Calculated properties

the (11-20) rhombohedral In2PSb surface [R3m] (slab thickness = 8.8 Å) was studied in PBE+D3, where its electron affinity χ equals 3.89 eV.
Within PBEsol, a substitutional Lu impurity at the Ba site (Lu_Ba) in trigonal Pt2SrBaAs2 [P-3m1] (site fraction 1/4) is found to have a cell length a of 4.263 angstrom, a c of 8.954 angstrom, a mean dopant–neighbour distance over the 12 closest atoms of 3.288 angstrom and a change in cell volume per atom of -3.418 %.
Within PBE, the (110) rutile IrO2 surface (slab thickness = 9.6 Å) is found to have an average nearest-neighbour interatomic distance of 1.971 angstrom, a film thickness measured between the outermost atomic centers of 8.823 angstrom and a closest atom–atom distance of 1.940 angstrom.
The (11-20) surface of GaAl4PSb4 [R3m] (6.4 Å film) was studied in PBEsol, where its surface energy γ equals 0.63 J/m2.